1. W₃Se₂Te₄ in P6̄m2, -0.8% [0001] uniaxial strain: r2SCAN+rVV10 mean transverse strain 0.042 %
2. ZnMg₃O₄ in R3̄m, -0.5% [0001] uniaxial strain: r2SCAN mean transverse strain 0.097 %